- amorphous indium gallium zinc oxide with an atomic ratio of In:Ga:Zn = 4:1:1, In atom (bonded to 5 O; 3.70 Å from the defect) at an O vacancy holding two H (charge 0; as two H on metals; the missing O was bonded to 3 In; nearest metals In at 2.1 Å, In at 2.2 Å, In at 2.2 Å, In at 3.0 Å and In at 3.4 Å): r2SCAN (remark: such values missed their lab check, which had only other elements; a learned potential made the glass) ¹¹⁵In quadrupole coupling C_Q (eQV_zz/h) 257 MHz, quadrupole asymmetry parameter η 0.35
- TaBr* → Ta* + Br* elementary step on the (10-12) facet of TaSi2 (Si termination, 3.9 Cl/nm² precoverage), in-plane cell area 1.53 nm²: harmonic transition-state theory on r2SCAN+rVV10//rev-vdW-DF2 (remark: the same calculation in rev-vdW-DF2 missed its lab check on clean surfaces' barriers; the layer rearranges into a higher form than its reference, and a lower one may exist; only an estimate, as no saddle converged) 200 °C forward rate constant, log10(k/s⁻¹) -10.6, 300 °C forward rate constant, log10(k/s⁻¹) -6.6, 400 °C forward rate constant, log10(k/s⁻¹) -3.8
- diffusion of the pair of substitutional Al and a vacancy on Ti sites along the (131) twin boundary in C54 TiSi2, in the a<b<c setting: RPBE (remark: not checked against measurements) defect segregation energy with respect to bulk TiSi2 (negative = bound) -1.52 eV
- the reaction MoO2(acac)2* → MoO(acac)2* + O* on Mo(110) precovered with 14.3 Zn per nm², 1.75 nm² cell, acac: acetylacetonate: rev-vdW-DF2 (remark: this method missed its lab check on clean surfaces' barriers) energy barrier for the surface reaction from the adsorbed initial state 1.34 eV, saddle-point energy with respect to the gaseous reactant -0.33 eV
- clean (2×2) adatom-reconstructed Si(111) surface, with rest atoms, after uptake of 1.3 Br atoms/nm², removal of one surface atom as SiBr(g), surface area of 1.53 nm² per cell: HSE06//r2SCAN+rVV10 (remark: not checked against measurements; an upper bound) ΔE_rem (minimum over sites found, any ligands supplied by the surface) 5.86 eV
- amorphous indium gallium zinc oxide with an atomic ratio of In:Ga:Zn = 1:3:2, O atom (bonded to 1 In, 1 Ga and 2 Zn; 3.72 Å from the defect) at interstitial H (charge -1; as a hydroxyl; nearest metals Zn at 2.6 Å, Zn at 2.7 Å, Ga at 2.7 Å, In at 2.8 Å and Ga at 2.9 Å): HSE06 on r2SCAN geometries (remark: such values missed their lab check; a learned potential made the glass; metals trap two of the electrons, and in HSE06 such forms are almost never as stable as charge +1) ¹⁷O C_Q 4.38 MHz
- OH/H2O-terminated GaN(0001) (3:1, one adsorbate on each top Ga atom), Si atom (in Cl5Si2; bonded to 3 Cl and Si) of the adsorbed product of the step O-H* + Si2Cl6 → O-Si(SiCl3)Cl2* + HCl (SiCl3 = trichlorosilyl), 0.95 nm⁻² coverage: HSE06 ΔSCF on r2SCAN+rVV10 geometries (remark: not checked against measurements; the slab has an unscreened polarization field; the surface is metastable, as it has a lower form; the product may have lower forms) chemical shift ΔE_b of the silicon 2p3/2 binding energy relative to silicon bonded to 3 chlorine atoms and to silicon in Si2Cl6 vapour -1.67 eV
- reaction Ru(chd)(CO)3* → Ru(chd)(CO)2* + CO* on Ru(10-11), chd: 1,3-cyclohexadiene: optB88-vdW//rev-vdW-DF2 (remark: this method puts whole depositions too far uphill) Δ_rE for separately adsorbed species -0.57 eV
- beta-Ga2O3 (space group C2/m), In on Ga's site next to a vacancy of Ga, charge -1, spin 1, on the Ga site with 4 O at a mean 1.84 Å and the Ga site with 6 O at a mean 2.00 Å, about Cs symmetry, nucleus: O with 4 Ga at 1.87 to 2.10 Å, 9.73 Å from the atom with the most spin, mean of 2 alike: r2SCAN on HSE06 geometries ¹⁷O quadrupolar coupling constant C_Q -2.15 MHz, Voronoi spin population of the atom 0.032 electrons
- bare (0001) face of beta-Si3N4, O atom (in C3H7O; bonded to C, and to Si of the surface) of reacted iPrOH (split into C3H7O (on Si) and H (on N)), 0.67 nm⁻² coverage: PBEsol ΔSCF on r2SCAN+rVV10 geometries (remark: not checked against measurements; the surface is metastable, as it has a lower form; other products may be lower) O 1s CLS relative to the O bonded to H and C in gas-phase isopropanol (iPrOH) -1.46 eV
- Ni2Al3 (space group P-3m1), W migration by the vacancy mechanism, on Al's site, paired with a vacancy of Al: r2SCAN (remark: this method missed its lab check) diffusion activation energy at constant vacancy concentration 0.95 eV
- an N vacancy with added O near the interface of Al2O3 on Al0.25Ga0.75N(0001), 1.5 Å into the Al0.25Ga0.75N from interface 1, the Ga face, (0001), of Al0.25Ga0.75N against Al2O3: TASK (remark: one site in one model; one charge is only metastable; the same calculation in HSE06 missed its lab check) ε(+1/0) − E_VBM, Al0.25Ga0.75N 4.05 eV
- fluorinated (-111)-oriented surface of monoclinic-phase HfO2 with fluorine at 18.3 atoms per square nanometre, one impact of a neutral 35 eV Ar atom, perpendicular impact 0.1 Å from the topmost atom (F), trajectory 0.08 Å from F at +1.8 Å relative to the top and 0.69 Å from Hf at the top, substrate T = 0 K, at the time of greatest force on the projectile: PBEsol on r2SCAN geometries (remark: not checked against measurements; one trajectory, not a mean) potential energy with respect to the substrate at rest and the projectile at infinite separation 15.88 eV
- a Si dangling bond (backed by two Si and one O) near the interface of HfO2/SiO2 on Si(001) (model 2), 0.5 Å into the Si from interface 1, the upper (001) face of Si against SiO2, total charge 0, reaction: Si• + HF → Si-F + H: r2SCAN+rVV10 (remark: one path at one site in one model; the released atom ends up bonded, not free; the reactants have a lower arrangement; not checked against measurements) initial-state energy on the reaction path, measured from the bare neutral dangling bond and isolated HF -0.43 eV
- amorphous Ga-Zn mixed oxide with a molar Ga-to-Zn ratio of 1:2, Ga atom (bonded to 5 O; 3.07 Å from the defect) at an O vacancy holding two H (charge +2; as one H on metal and a hydroxyl; the missing O was bonded to 4 Zn; nearest metals Zn at 1.8 Å, Zn at 1.9 Å, Zn at 2.1 Å, Zn at 2.4 Å and Zn at 3.4 Å): r2SCAN (remark: not checked against measurements; a learned potential made the glass; without the cell's charged background, about 0.2 eV higher per unit of positive charge; with the core hole its sign may differ) initial-state Ga 1s core-level binding energy shift relative to the Ga average in the defect-free film 0.06 eV, Ga 1s binding energy shift without final-state effects, relative to the same atom in the absence of the defect -0.12 eV
- amorphous indium gallium zinc oxide with an atomic ratio of In:Ga:Zn = 3:2:1, In atom (neighbours O at 2.07, 2.12, 2.23, 2.39 and 2.39 Å; H at 1.77 Å; nearest metal In at 3.12 Å; 1.77 Å from the defect) at an O vacancy holding two H (charge 0; as two H on metals; the missing O was bonded to 3 In and 1 Ga; nearest metals In at 2.1 Å, Ga at 2.2 Å, In at 2.4 Å, In at 2.4 Å and Ga at 3.7 Å): HSE06 on r2SCAN geometries (remark: such values missed their lab check, which had only other elements; a learned potential made the glass) ¹¹⁵In quadrupole coupling C_Q (eQV_zz/h) 422 MHz, quadrupole asymmetry parameter η 0.80